First-principles data

- TlBO3 (#167): r²SCAN shear modulus 45 GPa, Young's modulus 122 GPa
- GaSnSb (#164): r²SCAN+rVV10 bulk modulus 49 GPa
- HfZr2C2 (#12): PBEsol net magnetic moment 0.00 μB per atom
- Mn3Si (#139): r²SCAN density 6.66 g/cm³, energy above competing phases -31 meV/atom, cohesive energy 3.87 eV/atom, states at Fermi level 0.40 per eV per atom [observed: Mn3Si (high temperature form): density 6.6 g/cm³ (pycnometry)]
- Li3CuO3 (#136), start: r²SCAN: GW (G0W0@r²SCAN) calculated band gap 3.29 eV [observed: Li3CuO3 (phase not stated): band gap 0.88 eV (298 K, n-type)]
- Cs3ScSe3 (#14): r²SCAN density 3.94 g/cm³, energy above competing phases 6 meV/atom, cohesive energy 3.60 eV/atom
- Li3Y5S8 (R-3m): r²SCAN+rVV10 volume 20.2 Å³ per atom
- L12 Ni3Ge, compare: elements: LDA volume in LDA 10.62 Å³ per atom, formation energy in LDA -0.356 eV per atom [observed: formation enthalpy -117 kJ/mol, or -0.303 eV/atom]
- ZrIrZn (Cmcm): r²SCAN formation energy -0.81 eV per atom
- ordered Ga0.25Al0.75N (#6), point defect C(N): the study of a defect (r²SCAN, along one configuration coordinate) defect's Huang-Rhys factor 9.3, room-temperature width of the acceptor's emission band 0.591 eV
- Ba3Mn2O8 (#166): r²SCAN density 5.34 g/cm³, energy above competing phases -62 meV/atom, cohesive energy 5.28 eV/atom [observed: density 5.25 g/cm³]
- Ce2Ni5B4 (#12): r²SCAN net magnetic moment 0.00 μB per atom